DFT results

We ran r²SCAN on NbTi$_2$InB (P4/mmm) and found that its average volume per atom is 16.4 Å^3/atom.

When InAl$_2$P$_2$Sb (I-4m2) is calculated with GGA-PBEsol (remark: without LO-TO splitting), the maximum zone-center phonon frequency (no LO-TO splitting) is 395 cm-1.

When MoO$_3$ (P6$_3$) is calculated with r²SCAN, the unit-cell parameter a is 4.936 Å, the c lattice constant is 4.629 Å, the crystallographic density D$_x$ is 4.894 g/cm3 and the mean nearest-neighbour distance is 1.758 Å. Experiment gives MoO3 (Pnma) a density of 4.7 g/cm³ (given as relative density).

We ran GGA-PBEsol on Al$_4$GeO$_8$ (C2/m) (+2% uniaxial strain along [100], other dimensions held) and found that its strain-induced change in total energy is 2.717 meV atom⁻¹ and its tension-positive uniaxial stress is 4.317 GPa.

We ran HSE06 on ScSO (Cm) and found that its calculated bandgap is 2.84 eV.

When In$_2$BAl$_2$N$_5$ (R3m) is calculated with r²SCAN, the CBM effective mass is 0.21 m₀.

We ran SCAN+rVV10 on LaPdAs (I41md) and found that its average volume per atom is 22.3 Å^3/atom.

When ZnHg$_2$S$_3$ (Cc) is calculated with HSE06, the formation enthalpy is -0.48 eV atom⁻¹.